formula; symmetry; theory; result
PdCu47Ge6; P1; DFT (r2SCAN); "ρ 9.08 g cm⁻³; formation energy with respect to competing phases 23 meV/atom; E_coh 3.89 eV per atom; DOS at the Fermi level 0.31 per eV per atom"
CoCuO2 delafossite; -; r²SCAN+U; "ρ 6.52 g cm⁻³; formation energy with respect to competing phases -16 meV/atom"
Ta3Bi2Cs3O12; C2/m, monoclinic; r²SCAN+rVV10; "ρ 6.43 g cm⁻³; E_coh 5.78 eV per atom"
TaBiLa2O7; Cmcm, orthorhombic; r²SCAN+rVV10; "ρ 7.88 g cm⁻³; formation energy with respect to competing phases 63 meV/atom; E_coh 6.64 eV per atom"
CsMgSb; P4/nmm; r²SCAN+rVV10; "ρ 4.33 g cm⁻³; formation energy with respect to competing phases -102 meV/atom; E_coh 2.55 eV per atom"
ThGeO; I41/amd; DFT (r2SCAN); "ρ 9.61 g cm⁻³; formation energy with respect to competing phases 8 meV/atom; E_coh 6.65 eV per atom; DOS at the Fermi level 0.23 per eV per atom"
PdCd7Ag16Ge8S32; P1, triclinic; r²SCANh; ρ 4.81 g cm⁻³
CdHg2; P63/mmc, hexagonal; r²SCAN+rVV10; "ρ 12.35 g cm⁻³; E_coh 0.91 eV per atom; DOS at the Fermi level 0.336 per eV per atom"